Simulation summary

- Sr4Zn3Ge in Pmm2, neutral Zn interstitial, 32-atom cell: HSE06 hybrid DFT density of states N(E) averaged over approximately EF ± 0.4 eV 0.548 states/eV per atom
- Yb2Au2Pb in P4/mbm: HISS density of states N(E) averaged over approximately EF ± 0.4 eV 0.362 states/eV per atom
- KBaSb in P6₃/mmc: mTASK average electron effective mass 0.45 mₑ
- Ta₂RuNiSi₂ in R3m: r²SCAN+rVV10 (remark: doubtful) average electron effective mass 0.25 mₑ
- Sc₄CSn₂ in I4/mmm, (001)-oriented surface, 7.4 Å film: r2SCAN meta-GGA mean distance to the closest neighbouring atom 2.489 Å, geometric slab thickness excluding atomic radii 4.496 Å, minimum distance between any two atoms 2.225 Å
- Zr4Pd4SnGeSi2 in Pm: PET-MAD-S 1.6 (machine-learned potential) mean atomic volume 19.5 Å^3/atom
- RbIF in I4/mmm: r2SCAN meta-GGA E_form -1.99 eV/atom
- Sr₂CaAl₉ in R3̄m, barium on the strontium site (Ba_Sr), 1 in 8: GGA-PBEsol density of states N(E) averaged over approximately EF ± 0.4 eV 0.410 states/eV per atom
- In in I4/mmm, V substituting for In, 1 in 32: PBEsol+DMFT maximum dynamically screened moment of a d shell in the paramagnetic state 3.452 Bohr magnetons, max. instantaneous d moment 3.615 Bohr magnetons
- Ca₂AgZn₃Sn₄ in C222, gallium on the tin site (Ga_Sn) (site 2 of 3), 1 in 12: optB86b-vdW (remark: doubtful: it includes the strain energy of another functional's geometry) substitutional energy -0.18 eV
- ordered Sn₀.₂₅Ge₀.₇₅Se₀.₅Te₀.₅ in Pm: GGA-PBEsol calculated HOMO-LUMO gap 0.000 eV
- Cu₂HfSeS₂ in P2₁/m: r2SCAN meta-GGA (remark: doubtful) average electron effective mass 0.81 mₑ